Q: What does harmonic transition-state theory on r²SCAN+rVV10//rev-vdW-DF2 give for detachment of the CH2CHCHCHCHCH ring from Ru(cyclo[CH2CHCHCHCHCH])* on Ru(10-11), with both the ring and Ru remaining adsorbed (remark: the same calculation in rev-vdW-DF2 missed its lab check on barriers; the barrier may be too low, as DFT didn't follow the whole path)?
A: The log10 of the forward rate constant in s⁻¹ (200 °C) is 5.9, the log10 of the forward rate constant in s⁻¹ (300 °C) is 7.2, the log10 of the forward rate constant in s⁻¹ (400 °C) is 8.0 and the log10 of the backward rate constant in s⁻¹ (300 °C, per site at unit coverages) is 5.5.

Task: estimate the harmonic transition-state theory on rev-vdW-DF2 result for the decomposition of surface-bound MoCl5 to surface-bound MoCl4 and Cl on Mo(110) already carrying 5.3 Cl adatoms per nm² (simulation cell of 1.12 nm² in the surface plane) (remark: this method missed its lab check on clean surfaces' barriers; the layer rearranges into a higher form than its reference, and a lower one may exist; it may split as it lands; the barrier may be too low, as DFT didn't follow the whole path).
Answer: log10 of the forward rate constant in s⁻¹ (200 °C) 9.6, log10 of the forward rate constant in s⁻¹ (300 °C) 10.1, log10 of the forward rate constant in s⁻¹ (400 °C) 10.4 and log10 of the backward rate constant in s⁻¹ (300 °C, per site at unit coverages) 1.1

Task: estimate the harmonic transition-state theory on rev-vdW-DF2 result for CH2NH_ad → CHNH_ad + H_ad on PtSi (011) (Si-terminated, axes b < a < c) (remark: this method missed its lab check on barriers).
Answer: log10 of the forward rate constant in s⁻¹ (200 °C) 1.7, log10 of the forward rate constant in s⁻¹ (300 °C) 3.6, log10 of the forward rate constant in s⁻¹ (400 °C) 5.0, log10 of the backward rate constant in s⁻¹ (300 °C, per site at unit coverages) 6.4 and log10 of the reaction probability per collision from the gas (300 °C) 0.0

Q: What does harmonic transition-state theory on r²SCAN+rVV10//rev-vdW-DF2 give for the surface reaction CH2CHCCHCHCHC(ads) + O(ads) → CHCHCCHCHCHC(ads) + OH(ads) on Rh(111) (remark: the same calculation in rev-vdW-DF2 missed its lab check on barriers; the slab's lower magnetic state isn't used)?
A: The log10 of the forward rate constant in s⁻¹ (200 °C, per site at unit coverages) is -0.4, the log10 of the forward rate constant in s⁻¹ (300 °C, per site at unit coverages) is 2.0, the log10 of the forward rate constant in s⁻¹ (400 °C, per site at unit coverages) is 3.7 and the log10 of the backward rate constant in s⁻¹ (300 °C, per site at unit coverages) is 2.2.

Q: What does harmonic transition-state theory on optB88-vdW//rev-vdW-DF2 give for the decomposition SiH3* → SiH2* + H* over MnP-structured RhSi (011), Si termination, axes b < a < c (remark: the same calculation in rev-vdW-DF2 missed its lab check on barriers)?
A: The log10 of the forward rate constant in s⁻¹ (200 °C) is 11.1, the log10 of the forward rate constant in s⁻¹ (300 °C) is 11.4, the log10 of the forward rate constant in s⁻¹ (400 °C) is 11.7 and the log10 of the backward rate constant in s⁻¹ (300 °C, per site at unit coverages) is 10.0.

Q: What does harmonic transition-state theory on r²SCAN+rVV10//rev-vdW-DF2 give for the reaction ScI3* → ScI2* + I* on Al/Sc-terminated Al3Sc(111) (remark: the same calculation in rev-vdW-DF2 missed its lab check on barriers)?
A: The log10 of the forward rate constant in s⁻¹ (200 °C) is 4.4, the log10 of the forward rate constant in s⁻¹ (300 °C) is 5.8, the log10 of the forward rate constant in s⁻¹ (400 °C) is 6.8, the log10 of the backward rate constant in s⁻¹ (300 °C, per site at unit coverages) is 11.2 and the log10 of the reaction probability per collision from the gas (300 °C) is 0.0.

Q: What does harmonic transition-state theory on RPBE//rev-vdW-DF2 give for the reaction MoBr* + H* → Mo* + HBr* on Si-terminated tetragonal MoSi2(112)?
A: The log10 of the forward rate constant in s⁻¹ (200 °C, per site at unit coverages) is -14.7, the log10 of the forward rate constant in s⁻¹ (300 °C, per site at unit coverages) is -9.8, the log10 of the forward rate constant in s⁻¹ (400 °C, per site at unit coverages) is -6.4 and the log10 of the backward rate constant in s⁻¹ (300 °C, per site at unit coverages) is 10.7.

Task: estimate the harmonic transition-state theory on rev-vdW-DF2 result for the splitting of surface-bound Mo(NH3)F6 into surface-bound Mo(NH3)F5 and one fluorine adatom on the (001) face of beta-Mo2N terminated by molybdenum and nitrogen (remark: this method missed its lab check on barriers; the program warned about an electronic state).
Answer: log10 of the forward rate constant in s⁻¹ (200 °C) 11.5, log10 of the forward rate constant in s⁻¹ (300 °C) 11.8, log10 of the forward rate constant in s⁻¹ (400 °C) 12.1 and log10 of the backward rate constant in s⁻¹ (300 °C, per site at unit coverages) 5.8